Computed values

| Crystal | Symmetry | System | observed | Theory | Remark | Magnetic moment [μB/atom] |
|---|---|---|---|---|---|---|
| CrIr3 | P63/mmc | - | - | PBEsol | - | 0.11 |
| Fe3Pt2Ni | C2/m | - | - | HSE12s | - | 1.93 |
| CaMn2Sb2 | P-3m1 | +1% biaxial strain in the (0001) plane | - | LDA | not the ground state | 1.44 |
| LaMnAl | Imma | - | - | BEEF-vdW | - | 0.00 |
| PtPd3Ni4 | Cm | magnetic ordering: ferromagnetic | - | r2SCAN | - | 0.58 |
| infinite-layer YNiO2 | - | - | - | LDA | doubtful | 0.00 |
| InCdCrBr6 | P312 | - | - | HSE06 | - | 0.33 |
| Dy2Pt5Si2 | P4/mmm | - | - | WC | - | 1.08 |
| MnCr2GeS6 | R3 | R3 site ordering, fraction of unlike pairs = 100% | - | HSE06 | - | 1.10 |
| MgMn2SeTe2 | Immm | - | - | MVS | not the ground state | 1.67 |
| VW3Se6Te2 | P-6m2 | - | - | r2SCAN+D3(BJ)+SOC | - | 0.08 |
| Co2Cu3Pt3 | Pm | on the lattice of Co2Cu3Ni3 | - | PBEsol | - | 0.44 |
| Na2ScTiO4 | P2/m | - | - | PBEsol | - | 0.12 |
| LaIrCoO6 | P312 | under 8 GPa pressure | - | BLYP | - | 0.27 |
| Co7Cu | Fm-3m | on the lattice of Pd7Cu | - | PBEsol+SOC | - | 1.58 |
| V2CrRh5 | Imm2 | - | - | r2SCAN+rVV10 | doubtful | 0.34 |
| MnS2 | P42/mnm | - | - | LDA | - | 0.00 |
| alpha-ferric oxide | R-3c | - | saturation moment per atom = 0.002 μB (α (hematite), in a saturating field, along perpendicular to [111], weak ferromagnetic moment of canted antiferromagnet) | r2SCAN+rVV10 | - | 2.00 |
| TiIrCoAl | F-43m | - | - | optPBE-vdW | - | 0.25 |
| Ba2NbMoO6 | Fm-3m | under 10 GPa pressure | - | PBEsol | not the ground state | 0.02 |
| strontium iron tungstate | Fm-3m | ferromagnetic (111) planes stacked antiferromagnetically | - | HSE06 | doubtful: the run may have ended in a false, metastable or unconverged electronic or spin state | 0.00 |
| Ta2CrFeRu2 | C2/m | under uniaxial strain of +4.5% in the [100] direction | - | r2SCAN | doubtful | 0.12 |
| Cs2MnF4 | I4/mmm | - | - | rSCAN | - | 0.71 |
| LiNi2IO6 | R3 | - | - | r2SCAN | - | 0.00 |
| Co5CuTi6 | Cmmm | biaxially strained by -1% in the (100) plane | - | PBEsol | - | 0.23 |
| Sc2Mn4SiGeC2 | Amm2 | - | - | LDA | - | 0.54 |
| Fe5Ge | P-3m1 | magnetic ordering: ferromagnetic | - | mBEEF | - | 2.10 |
| NaMnAsO4 | I-4 | spins up-up-down | - | r2SCAN | - | 0.24 |
| NaRhF6 | R-3 | - | - | AM05 | - | 0.25 |
| Sc2Fe3Ir | R-3m | spins up-up-down | - | HSE06 | - | 0.28 |
| ordered MnP0.25As0.75 | Pm | under uniaxial strain of +3.6% in the [001] direction | - | PBEsol | - | 0.76 |
| FePdMn2N | P4/mmm | - | - | optB88-vdW+SOC | - | 1.53 |